Computed values

With DFT (PBEsol), we obtain for AsMnRu2(110) surface (space group Fm-3m, #225) (6.3-Å-thick slab) a surface energy σ of 1.68 J m-2.
Calculations on GdKS2(11-20) surface (space group R-3m, #166) (4.0-Å-thick slab) with DFT (r2SCAN) yield a surface energy σ of 0.60 J m-2.